First-principles data

ordered Hf0.5Zr0.5O2(100) surface [Cmmm, No. 65] (10.3 Å thick film) was studied in MACE-MPA-0+D3(BJ) (machine-learned potential), where its surface energy per unit area equals 1.27 J m⁻².